## cubic K2B12H12 [#202]
DFT-r2SCAN results
rms displacement along one axis at 298 K (K): 0.180 Å
rms displacement along one axis at 298 K (B): 0.152 Å
rms displacement along one axis at 298 K (H): 0.211 Å